Calculated properties

At the PET-OMAD-S (machine-learned potential) level, C₂P₂Ti₃V in P3m1, No. 156 shows an E_form of -1.06 eV/atom.
At the HSE12 level, calcium thioaluminate (CaAl₂S₄) in P4̄2m, No. 111 (remark: doubtful) shows a hole effective mass (harmonic mean over directions) of 1.091 m₀.
According to HSE06, Rb2SnZn2Te4 in C2/m has a computed minimum direct band gap of 1.423 eV and a hole effective mass (harmonic mean over directions) of 0.679 m₀.
According to evGW0@r2SCAN, Ga₅P₄Sb in Cm, No. 8 has a computed E_gap of 1.62 eV.